Computed values

With DFT (r2SCAN), we obtain for La4AsTe3 (I4/mmm) an enthalpy of formation of -1.85 eV/atom. Calculations on ScPt5Zn4 (P4/mmm) with r2SCAN+SOC (remark: doubtful: it includes the strain energy of another functional's geometry) yield an enthalpy of formation of -0.72 eV/atom. With SCAN, we obtain for Ti3Nb3Rh4Cu4Al2 (Fmm2) (remark: doubtful: it includes the strain energy of another functional's geometry) an enthalpy of formation of -0.38 eV/atom. Calculations on intermetallic Zr₂Co₂Al (P4/mbm, no. 127) with PET-OMat-S (machine-learned potential) yield an enthalpy of formation of -0.44 eV/atom. Calculations on Rb2SrSn2S4 (C2/m) with DFT (r2SCAN) yield an enthalpy of formation of -1.26 eV/atom. With hybrid DFT (HSE06), we obtain for Sc₄Bi₄TeSe₃ (I4mm, no. 107) (remark: doubtful: it includes the strain energy of another functional's geometry) an enthalpy of formation of -0.95 eV/atom. With DFT (r2SCAN), we obtain for gamma′-trinickel aluminide (remark: doubtful: it includes the strain energy of another functional's geometry) an enthalpy of formation of -0.43 eV/atom. As measured, it has a formation enthalpy of -36.6 kcal/mol, or -0.397 eV/atom (L1_2). With PET-MAD-S 1.6 (machine-learned potential), we obtain for BaAl₂Se₄ (barium aluminum selenide) (Cccm, no. 66) an enthalpy of formation of -1.54 eV/atom. With DFT (r2SCAN), we obtain for Hf₄V₄Si₃Ge (Amm2, no. 38) an enthalpy of formation of -0.75 eV/atom. Calculations on intermetallic UPtAl (P6̄2m, no. 189) with DFT-PBEsol yield an enthalpy of formation of -0.57 eV/atom. With DFT (r2SCAN), we obtain for intermetallic Sr₃In₄Ga₂ (C2/m, no. 12) an enthalpy of formation of -0.54 eV/atom. With optPBE-vdW, we obtain for Zr₂MoGe₂ (zirconium molybdenum germanide) (P4/mbm, no. 127) (remark: doubtful: it includes the strain energy of another functional's geometry) an enthalpy of formation of -0.65 eV/atom. With mBEEF, we obtain for YSc₂In₃Te₆ (yttrium scandium indium telluride) (C2/m, no. 12) an enthalpy of formation of -0.98 eV/atom. With DFT (r2SCAN), we obtain for Zn₂InPN₄ (Pmn2₁, no. 31) (remark: doubtful: it includes the strain energy of another functional's geometry) an enthalpy of formation of -0.44 eV/atom. With DFT (r2SCAN), we obtain for intermetallic Ti₅Ni₄Pd₂Al (Imm2, no. 44) an enthalpy of formation of -0.48 eV/atom. With hybrid DFT (HSE06), we obtain for Cs3Rb2I5 (C2/m) an enthalpy of formation of -1.74 eV/atom. With r2SCAN+D3(BJ)-ATM, we obtain for Sn₂WMo₂S₁₀ (tin tungsten molybdenum sulfide) (Cm, no. 8) an enthalpy of formation of -0.59 eV/atom. Calculations on SnGe₃S₄Se₄ (P222, no. 16) with DFT (LDA) yield an enthalpy of formation of -0.26 eV/atom. With MS-B86bl, we obtain for MgZrSb2 (P-3m1) (remark: doubtful: it includes the strain energy of another functional's geometry) an enthalpy of formation of -0.52 eV/atom. With DFT (r2SCAN), we obtain for intermetallic Ca₂MgRh₃ (P6₃/mmc, no. 194) an enthalpy of formation of -0.43 eV/atom. With PET-OMAD-S (machine-learned potential), we obtain for La₅RuSe₄ (lanthanum ruthenium selenide) (I4/m, no. 87) an enthalpy of formation of -1.60 eV/atom. Calculations on SrW₂O₆ (strontium tungsten oxide) (C2/m, no. 12) with hybrid DFT (HSE06) yield an enthalpy of formation of -2.38 eV/atom. With PET-MAD-S 1.6+D3(BJ) (machine-learned potential), we obtain for Hf₃ZrSe₅Te₃ (Cm, no. 8) an enthalpy of formation of -1.35 eV/atom. Calculations on intermetallic Pd₂AgSn₈ (C2/m, no. 12) with PET-OMAD-S (machine-learned potential) yield an enthalpy of formation of -0.17 eV/atom.